formula; case; functional; remark; result
InGaZnO4 (amorphous, 6.9 surface OH per nm²); "surface O atom (bonded to H and In, and to Hf of the adsorbate; 0.2 Å above the adsorbate-free surface's top heavy atom) beside the adsorbed product of the step O-HfCl3* + H2O → O-HfCl2(OH)* + HCl (earlier: HfCl4 binds at O-H and loses Cl as HCl), θ = 0.86 nm⁻²"; HSE06 ΔSCF on r²SCAN+rVV10 geometries; "its lab check passed, but had no case like this; one small patch, and a learned potential made the glass; the surface is metastable, as it has a lower form; the product may have lower forms"; "E_B(O 1s) (adsorbate-free surface E_vac = 0, calibrated to one experimental line) 536.51 eV; O 1s relative binding energy (substrate line set to zero) 1.98 eV"
bare (0001)-oriented slab of hexagonal La2O3; "surface O atom (bonded to 4 La; 1.1 Å below the adsorbate-free surface's top heavy atom) beside reacted SiHCl3 (split into Cl2HSi (on La and O) and Cl (on La)), θ = 0.83 nm⁻²"; r²SCAN ΔSCF on r²SCAN+rVV10 geometries; "its lab check passed, but had no case like this; other products may be lower; a little less sure, as it converged slowly"; E_B(O 1s) (adsorbate-free surface E_vac = 0, calibrated to one experimental line) 532.93 eV
fluorinated w-ZnO(10-10), 11.9 F nm⁻²; "surface O atom (bonded to 3 Zn; 2.7 Å below the adsorbate-free surface's top heavy atom) beside intact adsorbed SiMe3(NMe2), θ = 0.75 nm⁻²"; HSE06 ΔSCF on r²SCAN+rVV10 geometries; "its lab check passed, but had no case like this; the surface is metastable, as it has a lower form; a bond of the surface opens"; "E_B(O 1s) (adsorbate-free surface E_vac = 0, calibrated to one experimental line) 536.57 eV; O 1s relative binding energy (substrate line set to zero) -0.68 eV"
Ta2O5 (amorphous, 4.7 surface OH per nm²); "O atom (in C7H12NOZr; bonded to H and Zr; accepting an H bond from O) of the adsorbed product of the step O-Zr(C5H5)(NMe2)2* + H2O → O-Zr(C5H5)(NMe2)(OH)* + HNMe2 (earlier: ZrCp(NMe2)3 binds at O-H and loses NMe2 as HNMe2), θ = 0.79 nm⁻²"; r²SCAN ΔSCF on r²SCAN+rVV10 geometries; "its lab check passed, but had no case like this; one small patch, and a learned potential made the glass; the surface is metastable, as it has a lower form; the product may have lower forms"; "E_B(O 1s) (adsorbate-free surface E_vac = 0, calibrated to one experimental line) 536.50 eV; O 1s relative binding energy (substrate line set to zero) 1.27 eV; O 1s initial-state shift vs. the substrate line -0.07 eV; O 1s XPS shift due to final-state effects, measured from the substrate's own peak 1.34 eV"